NaCl-type SSn, (110) facet by r2SCAN+rVV10 -> surface energy 0.30 J/m2
B-O5Ta2, NM calculation by r2SCAN+rVV10 -> formation energy -3.13 eV/atom [experiment: O5Ta2 (phase not stated): formation enthalpy = -488.8 kcal/mol (298 K, combustion calorimetry)]
monoclinic CuO3Zr [P2_1] by DFT-r2SCAN -> formation energy -2.51 eV/atom
rhombohedral Ba2Fe3O7 [R3m] by DFT-r2SCAN -> formation energy -2.12 eV/atom
trigonal B4Tl2Zr3 [P-3m1] by DFT-r2SCAN -> volume 14.9 Å³/atom
triclinic AlGaMnTe4 [P-1] by r2SCAN+rVV10 -> shear modulus 12 GPa, Young's modulus 29 GPa
NbMoAs2 [P21/m] by DFT-r2SCAN -> formation energy -0.49 eV/atom
SiB2CS2 [P3m1] by the RPA on formation and cohesion (on r2SCAN's orbitals) -> formation energy by the RPA -0.46 eV per atom, cohesive energy by the RPA 5.16 eV per atom
tetragonal AlGeMn2Y [I4mm] by DFT-r2SCAN -> largest atomic moment 3.59 μB, magnetisation 0.00 T, size of the spin polarisation at Fermi level 0.00 %, lead of parallel spins over the best other order -104 meV per magnetic atom
triclinic AlO4Os [P-1] by DFT-r2SCAN -> magnetic moment 0.00 μB/atom
rhombohedral Al15C12Fe [R3m] by DFT-r2SCAN -> magnetic moment 0.00 μB/atom
trigonal Se7Sn2 [P-31m] by r2SCAN+rVV10 -> volume 25.7 Å³/atom